With r2SCAN on HSE06 geometries, we obtain for La substituting for Hf in polar orthorhombic HfO2 (Pca21, No. 29) (charge +1, spin 1, about C1 symmetry, nucleus: O with 3 Hf at 2.13 to 2.24 Å and 1 O at 2.29 Å, with the most spin) (remark: a lower, rearranged state exists; the defect's images may have set the spin's place; the electron may be partly the host's own; in a test radical the isotropic part was over 25% off the all-electron value) a ¹⁷O isotropic hyperfine coupling constant of -40.1 MHz and an anisotropic ¹⁷O hyperfine coupling constant b (A∥ = a + 2b) of -41.6 MHz.